First-principles data

1. InGaZnO₄ in P2/m, H–Li defect pair (Hᵢ–Li_Zn), cation-ordered structure, lowest-energy configuration for each charge state: DFT-HSE06 (remark: not checked against measurements) formation energy change ΔE_form of the defect in charge state 0 for a -1.5% hydrostatic change in cell volume -5 meV, formation energy change ΔE_form of the defect in charge state 0 for a +1.5% hydrostatic change in cell volume -4 meV, E_form(ε_biax = -2%) − E_form(ε_biax = 0), (001) plane, q = 0 -76 meV, E_form(ε_biax = +2%) − E_form(ε_biax = 0), (001) plane, q = 0 42 meV, strain-induced shift in formation energy for charge state q = 0, uniaxial stress along [100], ε = -1% -4 meV, strain-induced shift in formation energy for charge state q = 0, uniaxial stress along [100], ε = +1% 1 meV
2. the reaction CH3O* → HCHO* + H* on Ir(211): RPBE//rev-vdW-DF2 energy barrier for the surface reaction from the adsorbed initial state 0.44 eV
3. reaction Ru(acac)2(CO)2* → Ru(acac)2(CO)* + CO* on Ru/Si-terminated CsCl-type RuSi(110), acac: acetylacetonate: r2SCAN+rVV10//rev-vdW-DF2 (remark: this method puts whole depositions too far uphill) reaction energy with each species adsorbed separately -1.53 eV
4. zinc blende BN, Mg-on-B substitution, q = +1, 2 unpaired spins, without phonon-carrier scattering: HSE06 (partly with r2SCAN force constants) + T-matrix and Boltzmann transport (remark: the same calculation in r2SCAN missed its lab check on dopants that give free carriers; the defect's scattering is probably a little low; leaves out scattering by the defect's spin or reorientation; rough, as its spin state depends on the k-points) phononic thermal conductivity at 300 K with 1 × 10¹⁷ defects per cubic centimeter 901 W/m-K, κL at 300 K with 1 × 10¹⁸ defects/cm³ 870 W/m-K, lattice thermal conductivity at 300 K for a defect concentration of 1 × 10¹⁹ cm⁻³ 710 W/m-K, phonon thermal conductivity at 300 K and a defect density of 1 × 10²⁰ cm⁻³ 378 W/m-K, lattice thermal conductivity κL (300 K, 1e21 defects/cm³) 132 W/m-K
5. Os in P6₃/mmc, slip by 1/3[-12-10] on (10-10): RPBE on r2SCAN geometries (remark: not checked against measurements; the true top may lie between two points) unstable SFE with both in-plane and out-of-plane relaxation 1374 mJ/m²
6. gas-phase ion-pair formation e⁻ + n-C3F7OCF=CF2 → CF3CFCF2OCFCF2⁺ (rearranged) + F⁻ + e⁻, parent molecule: perfluoro(propyl vinyl ether): ωB97M-V//ωB97X-D3(BJ) (remark: not checked against measurements; a ground state's spin is unsure) thermodynamic energy threshold E_thr at 0 K 10.66 eV
7. CuAl₂ in I4/mcm, interstitial N atom: r2SCAN + defect scattering theory (remark: not checked against measurements) Tr(Δρ0)/(3c) (c → 0) 10.5 μΩ cm per at.%, specific residual resistivity along the a axis (dilute limit) 11.1 μΩ cm per at.%, Δρ0,c per at.% in the dilute limit 9.34 μΩ cm per at.%
8. LiF(100), reaction Li* + F* + CH3CN(g) → Li vacancy + LiF(CH3CN)(g) at a top Li atom (originally bonded to 5 F), periodic surface cell, 1.18 nm² in area: RPBE//r2SCAN+rVV10 (remark: not checked against measurements) overall reaction energy per atom removed 2.44 eV